Calculated properties

r²SCAN on r²SCAN+rVV10 geometries predicts that a surface Si atom (bonded to 3 Si, and to Cl of the adsorbate; 2.7 Å below the adsorbate-free surface's top heavy atom) beside reacted ClF3 (split into Cl (on Si), 2 × F (on Si) and Cl2FSi (with Cl2Si from the slab, with no bond to the surface)) on Cl-capped Si(111) with Cl bonded 1:1 to the top-layer Si atoms (0.87 nm⁻² coverage) (remark: other products may be lower) has a Q$_{Bader}$ of Si (ground state) of 0.42 e and a q$_{Bader}$(Si) with the core hole (hole charge included) of -0.63 e. r²SCAN on r²SCAN+rVV10 geometries predicts that a Si atom (in a molecule with no bond to the surface; bonded to O and 3 C) of intact adsorbed SiMe3(OEt) on hydroxylated α-Al$_{2}$O$_{3}$(0001) termination with 15.3 μ-OH/nm² (0.73 nm⁻² coverage) has a Q$_{Bader}$ of Si (ground state) of 2.91 e, a q$_{Bader}$(Si) with the core hole (hole charge included) of 2.21 e and a core-hole-induced increase in the adsorbate's Bader electron count (overestimates CT) of 0.06.